When MnRhGe (space group P-62m) is calculated with LDA, the net moment is 1.25 μB/atom.
When zircon gadolinium vanadate (under biaxial strain of +2% in the (110) plane) is calculated with PBE, the net moment is 1.17 μB/atom.
We ran r2SCAN on MgCoO2 (space group Cm) and found that its net moment is 0.00 μB/atom.
When Na2MnC2O6 (space group P21/c) is calculated with PBE+U, the net moment is 0.00 μB/atom.
We ran r2SCAN on Fe5Co3Pt2 (space group P4/mmm) and found that its net moment is 2.11 μB/atom.
We ran SCAN on Pb2RuSnO6 (space group P4/mmm) (remark: doubtful: a missing or small moment may come from starting with too little spin, or none) and found that its net moment is 0.00 μB/atom.
When NbTiV2O8 (space group Imm2) is calculated with HSE06, the net moment is 0.25 μB/atom.
When CuZnO2 (space group P-4m2) is calculated with PBE, the net moment is 0.22 μB/atom.
When CoGeH3 (space group Cmcm) (in the unit cell of CoSnH3) is calculated with rev-vdW-DF2 (remark: doubtful), the net moment is 0.00 μB/atom.
When MgMnS2 (space group Cm) is calculated with SCAN (remark: not the ground state), the net moment is 1.25 μB/atom.
We ran vdW-DF on MnFe2Co4Ni5 (space group Pmmm) and found that its net moment is 1.36 μB/atom.
We ran PBE on RuNi2Ga (space group Fm-3m) and found that its net moment is 0.30 μB/atom.